First-principles data

r²SCAN gives CrMnP in Pnma a magnetization M of 0.00 Bohr magnetons per atom.

r²SCAN predicts that MnRh2Se4 in Fd-3m has a magnetization M of 0.00 Bohr magnetons per atom.

r²SCAN+rVV10 gives ordered Cs$_{0.5}$Rb$_{0.5}$RuS$_{2}$ in Cm a magnetization M of 0.00 Bohr magnetons per atom.

r²SCAN+U predicts that Sr2TiMoO6 in Pmmm has a magnetization M of 0.00 Bohr magnetons per atom.

r²SCAN gives FrV$_{2}$S$_{4}$ in Pnnm a magnetization M of 0.00 Bohr magnetons per atom.

r²SCAN predicts that ScMo2Mn9 in C2 has a magnetization M of 0.00 Bohr magnetons per atom.

r²SCAN+U gives ordered Ba$_{0.25}$Sr$_{0.75}$CoO$_{3}$ in P1 a magnetization M of 0.00 Bohr magnetons per atom.

r²SCAN+U predicts that TlSrPuCl$_{6}$ in P$\bar{3}$1c has a magnetization M of 0.56 Bohr magnetons per atom.

r²SCAN predicts that La2Y3Au2 in C2/m has a magnetization M of 0.00 Bohr magnetons per atom.

r²SCAN predicts that ScCo$_{4}$Sn in F$\bar{4}$3m has a magnetization M of 1.16 Bohr magnetons per atom.

r²SCAN predicts that MnCu7Al4 in P-1 has a magnetization M of 0.00 Bohr magnetons per atom.

r²SCAN predicts that BeMnGa4Se8 in P-4 has a magnetization M of 0.00 Bohr magnetons per atom.

r²SCAN predicts that MgMn$_{4}$S$_{8}$ in F$\bar{4}$3m has a magnetization M of 1.08 Bohr magnetons per atom.

r²SCAN predicts that Yb$_{2}$OS$_{2}$ in P2$_{1}$/c has a magnetization M of 0.40 Bohr magnetons per atom.

r²SCAN gives TiCoNi in P$\bar{3}$m1 a magnetization M of 0.38 Bohr magnetons per atom.

r²SCAN+U gives CaMo$_{2}$O$_{4}$ in Cm a magnetization M of 0.14 Bohr magnetons per atom.